triclinic Cu2Al2TeSeS2 [No. 1] was studied in PET-MAD-S 1.6+D3(BJ) (machine-learned potential), where its shear modulus (Hill average) equals 30.16 GPa, its Young's modulus (Hill average) equals 79.40 GPa, its highest zone-centre vibration of the computed cell equals 428.0 cm⁻¹, its energy of mixing from CuAlSeS and CuAlTeS in the P-4 structure equals 5.409 meV/atom, its Poisson's ratio (Hill average) equals 0.316 and its longitudinal speed of sound in a polycrystal equals 4.992 km/s.